{"formula": "MnP-type PtSi", "case": "Be_Pt defect, substitution level 1/16", "xc": "rMS-RPBEl", "density of electronic states g(E) within roughly 0.4 eV on either side of the Fermi level [states/eV per atom]": 0.237}
{"formula": "Y7Rh3", "sg": "P63mc", "xc": "DFT-r2SCAN", "density of electronic states g(E) within roughly 0.4 eV on either side of the Fermi level [states/eV per atom]": 1.021}
{"formula": "TiRhAl5", "sg": "P4/mmm", "xc": "MS0", "density of electronic states g(E) within roughly 0.4 eV on either side of the Fermi level [states/eV per atom]": 0.366}
{"formula": "HfZr3Sb2P2", "sg": "P3m1", "case": "neutral V_Hf defect, supercell of 32 atoms", "xc": "r2SCAN+SOC", "density of electronic states g(E) within roughly 0.4 eV on either side of the Fermi level [states/eV per atom]": 0.429}